Cu2O(100) with 5.6 bridging OH per nm² (a model of copper's native oxide), reaction O-H* + AlMe3 → O-AlMe2* + CH4 (AlMe3 = trimethylaluminium), 1.43 nm² cell by r2SCAN+rVV10 (remark: this method missed its lab check on barriers) → activation barrier (from the adsorbed state) 0.52 eV, transition-state energy (relative to the separated reactants) -0.91 eV
IGZO (P2/m), Li_Zn, cation-ordered phase, lowest-total-energy configuration at each defect charge by HSE06 hybrid DFT (remark: the supercell may bias an open shell's anisotropy; not checked against measurements) → slope of the formation energy with tensile biaxial strain in the (001) plane (charge 0) 21 meV/%, slope of the formation energy with tensile strain under uniaxial stress along [100] (charge 0) -5 meV/%
free-standing (101) slab of tetragonal (P42/nmc) HfO₂ with 6 cation layers, indexed on a 3.6 × 3.6 × 5.2 Å cell, bare, doped with 1 La for Hf and 1 interstitial H per 45 Å² cell, dopants in the outermost cation layer by LDA on r2SCAN+rVV10 geometries (remark: the same calculation in r2SCAN+rVV10 missed its lab check; the doped film is only metastable; the doped film is only metastable with the dopants in the middle) → segregation energy from the film's middle (negative if favorable) -2.940 eV per La
amorphous Si₃N₄ surface with 4.3 NH₂ nm⁻² and 4.3 NH nm⁻², reaction [C4H10N]H* + Ru(EtCp)2 → [C4H10N]Ru(EtCp)* + EtCpH (Ru(EtCp)2 = bis(ethylcyclopentadienyl)ruthenium) at a full inhibitor layer of butylamine (bound by BuNH2 → C4H11N*; 1.7 per nm²), lateral cell area 1.16 nm², under 10 Pa of gas by transition-state theory on HSE06-D3(BJ)//r2SCAN+rVV10 (remark: not checked against measurements; a spectator ligand has slipped on or left its metal; an unconfirmed saddle; its edge-sharing tetrahedra may be unusually reactive; one patch of a glass that a learned potential made; other bonds change too; the slab has a lower form; with estimated vibrations) → log10 of the rate constant of the reaction from the adsorbed state in s⁻¹ (250 °C) -22.1
a-GaZnO (Ga:Zn = 1:2), Zn atom (neighbours O at 1.90, 1.96 and 2.02 Å; nearest metal Zn at 2.79 Å; 1.71 Å from the defect) with the most spin in its sphere at an O vacancy (charge +1; the missing O was bonded to 4 Zn; nearest metals Zn at 1.7 Å, Zn at 2.1 Å, Zn at 2.1 Å, Zn at 2.6 Å and Zn at 3.2 Å) by HSE06 on r2SCAN geometries (remark: a learned potential made the glass; this form is never the stable one in HSE06) → net s spin on the atom (in its PAW sphere) 0.073 electrons, net p spin on the atom (in its PAW sphere) 0.061 electrons, net d spin on the atom (in its PAW sphere) 0.002 electrons
dissociative electron ionisation of isolated ZnH(SiH₃) (products: ZnH, SiH₃⁺, 2 e⁻) by PBE0-D3(BJ)//ωB97X-D3(BJ) (remark: not checked against measurements) → thermochemical threshold energy at 0 K 11.06 eV
copper (Fm3̄m), Ru_Cu–S_Cu defect pair, 108-site supercell, pair separation 4.48 Å, lattice-site separation 4.37 Å, 2 common host neighbors by r2SCAN meta-GGA (remark: this method missed its lab check on indium's pairs in Cu and Ag) → binding energy (positive if they attract) 0.061 eV
acid-mediated hydrolysis of the silicon–bromine bond by aqueous H₃O⁺ on a halogen-etched silicon surface modeled as a Si(SiH₃)₃–Br cluster, with 3 extra explicit water molecules and 1 M etchant, via an associative route by DLPNO-CCSD(T)/CBS//B3LYP-D4 plus ωB97M-V/SMD solvation (remark: this method missed its lab check; probably too high, as the hydronium must stay beside the bond) → Gibbs energy of the intermediate relative to the separated reactants (adduct, 25 °C) 70.0 kJ/mol, Gibbs energy of the product complex relative to the separated reactants (25 °C) 71.9 kJ/mol